DFT results

Compound, Space group, Method, Result
BiF₁₁Y₂, Ibam, r2SCAN, "electrons per atom (filled shells, F 2p) 5.6; band centre from the valence band top (filled shells, F 2p) -1.83 eV"
Ca₃Si₄, Immm, r2SCAN, "electrons per atom (filled shells, Si 3p) 3.4; band centre from the Fermi level (filled shells, Si 3p) -3.46 eV"
Au₂Mg₃Rh, P4/mmm, r2SCAN, "electrons per atom (filled shells, Rh 4d) 8.9; band centre from the Fermi level (filled shells, Rh 4d) -1.97 eV; electrons per atom (filled shells, Au 5d) 9.8; band centre from the Fermi level (filled shells, Au 5d) -5.07 eV"
Ta₃V₈Zr, P3m1, r2SCAN, "electrons per atom (filled shells, Zr 4d) 3.2; band centre from the Fermi level (filled shells, Zr 4d) -1.30 eV; electrons per atom (filled shells, Ta 5d) 4.0; band centre from the Fermi level (filled shells, Ta 5d) -1.46 eV; electrons per atom (filled shells, V 3d) 4.0; band centre from the Fermi level (filled shells, V 3d) -1.20 eV"
GeWZr, Pnma, r2SCAN, "electrons per atom (filled shells, Zr 4d) 3.1; band centre from the Fermi level (filled shells, Zr 4d) -2.56 eV; electrons per atom (filled shells, W 5d) 5.0; band centre from the Fermi level (filled shells, W 5d) -2.85 eV; electrons per atom (filled shells, Ge 4s) 1.3; band centre from the Fermi level (filled shells, Ge 4s) -9.99 eV"
Au₇Ba₂Ga₁₂, P-3, r2SCAN, "electrons per atom (filled shells, Ga 4p) 2.2; band centre from the Fermi level (filled shells, Ga 4p) -3.68 eV"
Cu₂Na₄S₃, I4₁/a, r2SCAN, "electrons per atom (filled shells, Cu 3d) 9.7; band centre from the valence band top (filled shells, Cu 3d) -1.41 eV; electrons per atom (filled shells, S 3p) 5.2; band centre from the valence band top (filled shells, S 3p) -2.16 eV"
PtSn₃Sr₂, Cm, r2SCAN, "electrons per atom (filled shells, Pt 5d) 9.2; band centre from the Fermi level (filled shells, Pt 5d) -3.27 eV; electrons per atom (filled shells, Sn 5s) 1.6; band centre from the Fermi level (filled shells, Sn 5s) -7.60 eV; electrons per atom (filled shells, Sn 5p) 3.1; band centre from the Fermi level (filled shells, Sn 5p) -2.86 eV"
Li3Ni(CO3)(PO4), P21/m, r2SCAN+U, "electrons per atom (filled shells, Ni 3d) 8.2; band centre from the valence band top (filled shells, Ni 3d) -2.21 eV; electrons per atom (filled shells, C 2p) 1.4; band centre from the valence band top (filled shells, C 2p) -6.10 eV; electrons per atom (filled shells, P 3p) 1.1; band centre from the valence band top (filled shells, P 3p) -5.47 eV"
half-Heusler GdNiSb, -, r2SCAN, "electrons per atom (filled shells, Gd 5d) 2.4; band centre from the valence band top (filled shells, Gd 5d) -2.51 eV; electrons per atom (filled shells, Gd 4f) 7.1; band centre from the valence band top (filled shells, Gd 4f) -4.93 eV; electrons per atom (filled shells, Ni 3d) 8.9; band centre from the valence band top (filled shells, Ni 3d) -1.65 eV"
C₁₀H₉F₂N₃O, P-1, r2SCAN+rVV10, "electrons per atom (filled shells, C 2p) 2.6; band centre from the valence band top (filled shells, C 2p) -5.30 eV; electrons per atom (filled shells, H 1s) 0.7; band centre from the valence band top (filled shells, H 1s) -5.69 eV; electrons per atom (filled shells, O 2p) 4.7; band centre from the valence band top (filled shells, O 2p) -3.63 eV"
AlNi₃YZn, P2/m, r2SCAN, "electrons per atom (filled shells, Al 3p) 2.7; band centre from the Fermi level (filled shells, Al 3p) -3.55 eV"
Fe₄TiZr, P-3m1, r2SCAN, "electrons per atom (filled shells, Zr 4d) 3.2; band centre from the Fermi level (filled shells, Zr 4d) -2.40 eV; electrons per atom (filled shells, Ti 3d) 2.9; band centre from the Fermi level (filled shells, Ti 3d) -1.97 eV; electrons per atom (filled shells, Fe 3d) 6.8; band centre from the Fermi level (filled shells, Fe 3d) -2.63 eV"
Ge4SiSe6, Cc, r2SCAN+rVV10, "electrons per atom (filled shells, Ge 4s) 1.9; band centre from the valence band top (filled shells, Ge 4s) -6.97 eV; electrons per atom (filled shells, Ge 4p) 1.9; electrons per atom (filled shells, Si 3p) 2.3; electrons per atom (filled shells, Se 4p) 4.4; band centre from the valence band top (filled shells, Se 4p) -3.14 eV"
Na₂PaS₄Sc, P2/m, r2SCAN, "electrons per atom (filled shells, Sc 3d) 1.7; electrons per atom (filled shells, Pa 6d) 2.6; electrons per atom (filled shells, Pa 5f) 1.8; band centre from the Fermi level (filled shells, Pa 5f) -1.50 eV; electrons per atom (filled shells, S 3p) 4.8; band centre from the Fermi level (filled shells, S 3p) -4.18 eV"
In₂IrLa₄, C2/m, r2SCAN, "electrons per atom (filled shells, In 5s) 1.2; band centre from the Fermi level (filled shells, In 5s) -5.21 eV; electrons per atom (filled shells, In 5p) 2.2; band centre from the Fermi level (filled shells, In 5p) -1.13 eV"
BNi₄Tb, P6/mmm, r2SCAN, "electrons per atom (filled shells, Tb 5d) 2.3; band centre from the Fermi level (filled shells, Tb 5d) -3.04 eV; electrons per atom (filled shells, Ni 3d) 8.8; band centre from the Fermi level (filled shells, Ni 3d) -2.16 eV; electrons per atom (filled shells, B 2p) 2.7; band centre from the Fermi level (filled shells, B 2p) -4.52 eV"
MgZnIn14, P4/mmm, r2SCAN, "electrons per atom (filled shells, Zn 3d) 10; band centre from the Fermi level (filled shells, Zn 3d) -7.49 eV; electrons per atom (filled shells, In 5s) 1.3; band centre from the Fermi level (filled shells, In 5s) -4.65 eV; electrons per atom (filled shells, In 5p) 1.8; band centre from the Fermi level (filled shells, In 5p) -3.64 eV"
Al₃C₃Hf₄Y₂, C2/c, r2SCAN, "electrons per atom (filled shells, Y 4d) 1.9; band centre from the Fermi level (filled shells, Y 4d) -2.40 eV; electrons per atom (filled shells, Hf 5d) 2.9; electrons per atom (filled shells, Al 3p) 2.4; band centre from the Fermi level (filled shells, Al 3p) -2.47 eV; electrons per atom (filled shells, C 2p) 3.3"
hexagonal rubidium manganese trichloride, -, r2SCAN+U+rVV10, "electrons per atom (filled shells, Rb 4p) 6.0; band centre from the valence band top (filled shells, Rb 4p) -9.26 eV; electrons per atom (filled shells, Mn 3d) 5.2; band centre from the valence band top (filled shells, Mn 3d) -2.58 eV; electrons per atom (filled shells, Cl 3p) 5.7; band centre from the valence band top (filled shells, Cl 3p) -2.06 eV"
Ga₅Ni, I4/mcm, r2SCAN, "electrons per atom (filled shells, Ni 3d) 8.8; band centre from the Fermi level (filled shells, Ni 3d) -2.61 eV; electrons per atom (filled shells, Ga 4s) 1.1; band centre from the Fermi level (filled shells, Ga 4s) -6.31 eV; electrons per atom (filled shells, Ga 4p) 2.0; band centre from the Fermi level (filled shells, Ga 4p) -4.43 eV"
AgCLa₄, C2/c, r2SCAN, "electrons per atom (filled shells, C 2p) 3.0; band centre from the Fermi level (filled shells, C 2p) -2.06 eV"
AlGa₅Ir₆, Immm, r2SCAN, "electrons per atom (filled shells, Ir 5d) 8.1; band centre from the Fermi level (filled shells, Ir 5d) -3.92 eV; electrons per atom (filled shells, Ga 4s) 1.0; band centre from the Fermi level (filled shells, Ga 4s) -9.01 eV; electrons per atom (filled shells, Ga 4p) 2.2; band centre from the Fermi level (filled shells, Ga 4p) -5.83 eV"
Y3S2, R-3m, r2SCAN, "electrons per atom (filled shells, Y 4d) 2.1; band centre from the Fermi level (filled shells, Y 4d) -2.84 eV; electrons per atom (filled shells, S 3p) 4.6; band centre from the Fermi level (filled shells, S 3p) -5.43 eV"
Na₄GeSe₄·14H₂O, C2, r2SCAN+rVV10, "electrons per atom (filled shells, Ge 4s) 1.2; band centre from the valence band top (filled shells, Ge 4s) -8.92 eV; electrons per atom (filled shells, Ge 4p) 2.3; band centre from the valence band top (filled shells, Ge 4p) -4.68 eV; electrons per atom (filled shells, O 2p) 5.0; band centre from the valence band top (filled shells, O 2p) -5.01 eV"
Al₆Ga₁₂In, R-3m, r2SCAN, "electrons per atom (filled shells, In 5s) 1.1; band centre from the Fermi level (filled shells, In 5s) -5.10 eV; electrons per atom (filled shells, In 5p) 1.7; band centre from the Fermi level (filled shells, In 5p) -3.39 eV; electrons per atom (filled shells, Ga 4s) 1.1; band centre from the Fermi level (filled shells, Ga 4s) -5.79 eV"
CsC₂AsH₆Se₂, C2/c, r2SCAN, "electrons per atom (filled shells, H 1s) 0.6; band centre from the valence band top (filled shells, H 1s) -5.59 eV; electrons per atom (filled shells, Se 4p) 4.8; band centre from the valence band top (filled shells, Se 4p) -0.91 eV"
Br₆KTiV, C2/c, r2SCAN+U+rVV10, "electrons per atom (filled shells, Br 4p) 5.5; band centre from the valence band top (filled shells, Br 4p) -2.99 eV"
Na3CeSn2S6, C2/m, r2SCAN, "electrons per atom (filled shells, S 3p) 4.8; band centre from the Fermi level (filled shells, S 3p) -2.82 eV"
IrO₄Sc, P2₁/c, r2SCAN, "electrons per atom (filled shells, Sc 3d) 1.1; band centre from the valence band top (filled shells, Sc 3d) -3.77 eV; electrons per atom (filled shells, Ir 5d) 6.4; band centre from the valence band top (filled shells, Ir 5d) -4.15 eV; electrons per atom (filled shells, O 2p) 4.9; band centre from the valence band top (filled shells, O 2p) -3.81 eV"
HfN₆Ti₅, C2/m, r2SCAN, "electrons per atom (filled shells, Hf 5d) 2.3; band centre from the Fermi level (filled shells, Hf 5d) -5.19 eV; electrons per atom (filled shells, Ti 3d) 2.5; band centre from the Fermi level (filled shells, Ti 3d) -3.93 eV; electrons per atom (filled shells, N 2p) 4.2; band centre from the Fermi level (filled shells, N 2p) -5.55 eV"
Mn₂Se₄Zr, P4₁22, r2SCAN, "electrons per atom (filled shells, Mn 3d) 5.3; band centre from the valence band top (filled shells, Mn 3d) -3.08 eV; electrons per atom (filled shells, Zr 4d) 2.6; electrons per atom (filled shells, Se 4p) 4.9; band centre from the valence band top (filled shells, Se 4p) -2.99 eV"